Computed values

When the neutral Y vacancy (V_Y) in YScAsSe (No. 160) (52-site supercell, all Δμ = 0 relative to the elemental phases) is calculated with PBEsol, the formation energy is 2.90 eV.
When the (100) face of TaCo₅ (No. 65) (d_slab = 5.3 Å) is calculated with r2SCAN+rVV10, the calculated band gap is 0.00 eV.